Calculations on SnSi3 (space group P3m1) (on the lattice of GeSi3) with SevenNet-l3i5 (machine-learned potential) (remark: without LO-TO splitting) yield a highest-frequency Γ mode without LO–TO splitting of 477 cm-1.

Calculations on CdI2-type GeI2 (space group P-3m1) with rev-vdW-DF2 (remark: without LO-TO splitting) yield a highest-frequency Γ mode without LO–TO splitting of 171 cm-1.